r²SCAN predicts that a neutral vacant As site (4-fold site) in orthorhombic MoAs2 in Cmc21, #36 (cell size N_atoms = 36) has a mean radial displacement of the defect's first coordination shell (positive outward) of -0.011 Å and a maximum host-atom displacement of 0.279 Å.
r²SCAN predicts that a neutral Ni-on-Au antisite (14-fold site) in BaNi4Au8 in I4/mmm (26-atom cell) has a mean radial displacement of the defect's first coordination shell (positive outward) of -0.045 Å and a maximum host-atom displacement of 0.109 Å.
rVV10 gives a neutral vacant Te site (site 2 of 3) in monoclinic Sb3AsTe3 in C2/m, #12 (cell size N_atoms = 42) a mean radial displacement of the defect's first coordination shell (positive outward) of -0.197 Å and a maximum host-atom displacement of 0.256 Å.
r²SCAN predicts that a neutral Pt vacancy (site 1 of 3) in Ca2Pt4AuSn3 in P-4m2 (30-atom cell) has a mean radial displacement of the defect's first coordination shell (positive outward) of -0.118 Å and a maximum host-atom displacement of 0.273 Å.
HSE gives a neutral vacant S site (2-fold site) in monoclinic TlHfS2F in P21/m, #11 (cell size N_atoms = 30) a mean radial displacement of the defect's first coordination shell (positive outward) of 0.429 Å and a maximum host-atom displacement of 0.467 Å.
r²SCAN gives a neutral vacant As site in rhombohedral InAl4P4As in R3m, #160 (cell size N_atoms = 40) a mean radial displacement of the defect's first coordination shell (positive outward) of -0.183 Å and a maximum host-atom displacement of 0.341 Å.
r²SCAN predicts that a neutral Zr vacancy in HfZrN2 in Pmmn (32-atom cell) has a mean radial displacement of the defect's first coordination shell (positive outward) of 0.096 Å and a maximum host-atom displacement of 0.107 Å.
r²SCAN predicts that a neutral vacant K site (site 1 of 2) in monoclinic K2YSbS4 in P2/m, #10 (cell size N_atoms = 32) has a mean radial displacement of the defect's first coordination shell (positive outward) of 0.072 Å and a maximum host-atom displacement of 0.090 Å.
r²SCAN predicts that a neutral vacant Cu site in rhombohedral CsK2Cu3Sb2 in R-3m, #166 (cell size N_atoms = 32) has a mean radial displacement of the defect's first coordination shell (positive outward) of -0.157 Å and a maximum host-atom displacement of 0.391 Å.
r²SCAN gives a neutral vacant Ca site (4-fold site) in orthorhombic Ca5NbN4F2 in Amm2, #38 (cell size N_atoms = 36) a mean radial displacement of the defect's first coordination shell (positive outward) of 0.277 Å and a maximum host-atom displacement of 0.527 Å.
r²SCAN gives a neutral vacant Cd site (site 3 of 7) in trigonal Cd7HgSe8 in P3m1, #156 (cell size N_atoms = 48) a mean radial displacement of the defect's first coordination shell (positive outward) of -0.190 Å and a maximum host-atom displacement of 0.255 Å.
r²SCAN predicts that a neutral vacant Pd site in orthorhombic HfPtPd2 in Cmcm, #63 (cell size N_atoms = 32) has a mean radial displacement of the defect's first coordination shell (positive outward) of -0.035 Å and a maximum host-atom displacement of 0.074 Å.
r²SCAN predicts that a neutral Sb antisite on the Nb site (11-fold site) in tetragonal Nb5Ge2Sb in I4/mcm, #140 (cell size N_atoms = 32) has a mean radial displacement of the defect's first coordination shell (positive outward) of 0.036 Å and a maximum host-atom displacement of 0.253 Å.
r²SCAN predicts that a neutral vacant Ga site in tetragonal SrCuGaSi2 in I-4m2, #119 (cell size N_atoms = 25) has a mean radial displacement of the defect's first coordination shell (positive outward) of 0.001 Å and a maximum host-atom displacement of 0.159 Å.
r²SCAN gives a neutral Ru-on-Sc antisite in ScNbRuRh in F-43m (32-atom cell) a mean radial displacement of the defect's first coordination shell (positive outward) of 0.086 Å and a maximum host-atom displacement of 0.188 Å.
r²SCAN gives a neutral Ge antisite on the Si site (site 1 of 8) in rhombohedral SnGe5Si8 in R3m, #160 (cell size N_atoms = 42) a mean radial displacement of the defect's first coordination shell (positive outward) of 0.036 Å and a maximum host-atom displacement of 0.040 Å.
r²SCAN gives a neutral Pt-on-Ti antisite (13-fold site) in Ti6PtGe2 in P-62m (27-atom cell) a mean radial displacement of the defect's first coordination shell (positive outward) of -0.017 Å and a maximum host-atom displacement of 0.146 Å.
r²SCAN gives a neutral vacant Hf site in orthorhombic HfFeIn5 in Pmmm, #47 (cell size N_atoms = 28) a mean radial displacement of the defect's first coordination shell (positive outward) of -0.051 Å and a maximum host-atom displacement of 0.056 Å.
r²SCAN predicts that a neutral Ti antisite on the Zn site in tetragonal Sc2TiZnN in P4/mmm, #123 (cell size N_atoms = 30) has a mean radial displacement of the defect's first coordination shell (positive outward) of -0.025 Å and a maximum host-atom displacement of 0.194 Å.
r²SCAN gives a neutral vacant In site (next to 6 As) in rhombohedral In4PAs3 in R-3m, #166 (cell size N_atoms = 32) a mean radial displacement of the defect's first coordination shell (positive outward) of 0.015 Å and a maximum host-atom displacement of 0.364 Å.
r²SCAN gives a neutral vacant Nb site (site 2 of 3) in rhombohedral Nb7Pt in R-3m, #166 (cell size N_atoms = 32) a mean radial displacement of the defect's first coordination shell (positive outward) of -0.070 Å and a maximum host-atom displacement of 0.136 Å.
r²SCAN predicts that a neutral Sn-on-Pd antisite (site 5 of 5) in TiPd12Sn3 in P4/mmm (32-atom cell) has a mean radial displacement of the defect's first coordination shell (positive outward) of 0.048 Å and a maximum host-atom displacement of 0.248 Å.
GGA-PBEsol gives a neutral vacant La site in tetragonal Ba2LaNbO6 in I4/m, #87 (cell size N_atoms = 40) a mean radial displacement of the defect's first coordination shell (positive outward) of 0.006 Å and a maximum host-atom displacement of 0.637 Å.
GGA-PBEsol gives a neutral vacant Pd site (12-fold site) in tetragonal CrPd5P in P4/mmm, #123 (cell size N_atoms = 28) a mean radial displacement of the defect's first coordination shell (positive outward) of -0.026 Å and a maximum host-atom displacement of 0.045 Å.